Calculated properties

According to DFT (PBE), TiGeO4 (Cmmm) (+2% biaxial strain in the (100) plane) has an a of 6.427 angstrom, a lattice constant b of 6.635 angstrom, a length of lattice vector c of 2.979 angstrom, a mass per unit volume of 4.824 g/cm^3, an average distance from each atom to its closest neighbor of 1.949 angstrom and a minimum first-shell distance around Ti of 1.955 angstrom.
According to DFT-LDA, ZrWO<sub>5</sub> (I4mm) (under an applied pressure of 5 GPa) has an average electron effective mass of 0.41 mₑ.